Calculated properties

## FeI2 (space group P-3m1), sheet, 2 layers
r²SCAN+rVV10 results
electronic density of states near the Fermi level (within about 0.2 eV): 0.888 states/eV per atom
spin polarisation near the Fermi level: -100 %
largest local magnetic moment (spin contribution): 3.506 μ_B

## C15 V2Ta, Sn at the Ta position (Sn_Ta), 1/8 substitution
PBEsol results
electronic density of states near the Fermi level (within about 0.4 eV): 1.146 states/eV per atom